Hf10La6S20Se6Tl (C2/m); r2SCAN; bulk elastic modulus: 37 GPa
yttrium zirconium germanide YZrGe2 (P2_1/m); r2SCAN+rVV10; bulk elastic modulus: 106 GPa
rubidium potassium scandium telluride RbK2Sc9Te12 (C2/m); r2SCAN+rVV10; bulk elastic modulus: 45 GPa
HgBeO2 (P1); r2SCAN+rVV10; bulk elastic modulus: 76 GPa